{"formula": "ordered Ga0.6Al0.4As0.2Sb0.8", "sg": "#44", "case": "+2.25% shear strain between [100] and [001]", "xc": "GGA-PBEsol", "mean distance to the nearest neighbour [Å]": 2.599, "shortest distance from Sb to its first shell of neighbours [Å]": 2.622, "longest distance from Sb to its first shell of neighbours [Å]": 2.665}